Computed values

Calculations on PdTa (P4/nmm) with PET-OMat-S (machine-learned potential) yield an average volume per atom of 16.7 A^3/atom.
With rMS-RPBEl, we obtain for HgCsRbTe (F-43m) an electron band mass of 0.43 m0.